{"compound": "amorphous mixed oxide of indium, gallium and zinc in the atomic proportions 5:1:3", "system": "O atom (of a hydroxyl; neighbours In at 2.14 Å (which has 5 O), In at 2.20 Å (6 O), In at 2.60 Å (5 O); H at 1.000 Å; 1.0 Å from the defect) at an O vacancy holding two H (charge +2; as one H on metal and a hydroxyl; the missing O was bonded to 3 In and 1 Zn; nearest metals In at 2.1 Å, In at 2.1 Å, In at 2.6 Å, Zn at 2.7 Å and In at 3.6 Å)", "method": "r2SCAN ΔSCF", "remark": "a learned potential made the glass; includes a lasting rearrangement of the glass; without the cell's charged background, about 0.2 eV higher per unit of positive charge", "O 1s core-level shift (CLS) from the mean O binding energy in the pristine film [eV]": 0.97}
{"compound": "reduced-density amorphous InGaZnO4 (ρ = 4.75 g cm⁻³)", "system": "O atom (neighbours Ga at 1.84 Å (which has 5 O), Zn at 1.88 Å (4 O), In at 2.09 Å (5 O); 2.75 Å from the defect) at interstitial H (charge -1; as H on metal; nearest metals In at 1.9 Å, In at 1.9 Å, Ga at 3.2 Å, Ga at 3.2 Å and Zn at 3.3 Å)", "method": "r2SCAN ΔSCF", "remark": "not checked against measurements; a learned potential made the glass; usually not the lowest form at this charge; includes a lasting rearrangement of the glass; without the cell's charged background, about 0.2 eV higher per unit of positive charge", "O 1s core-level shift (CLS) from the mean O binding energy in the pristine film [eV]": -0.77}
{"compound": "amorphous mixed oxide of indium, gallium and zinc in the atomic proportions 3:1:2", "system": "O atom (neighbours Zn at 1.98 Å (which has 4 O), Zn at 2.08 Å (4 O), In at 2.14 Å (6 O), In at 2.16 Å (6 O)), melt-quench model no. 6, without defects", "method": "LAK ΔSCF on r2SCAN geometries", "remark": "not checked against measurements; a learned potential made the glass", "O 1s core-level shift (CLS) from the mean O binding energy in the pristine film [eV]": -0.09}
{"compound": "hydroxylated (-111) surface of monoclinic HfO2 with 2.3 terminal and 2.3 bridging OH groups per nm²", "system": "O atom (bonded to C) of intact adsorbed tricarbonyl(1,3-cyclohexadiene)ruthenium, adsorbed at an areal density of 0.76/nm²", "method": "HSE06 ΔSCF on r2SCAN+rVV10 geometries", "remark": "not checked against measurements", "core-level O 1s binding-energy shift (relative to O bonded to C in gaseous Ru(chd)(CO)3) [eV]": -0.12}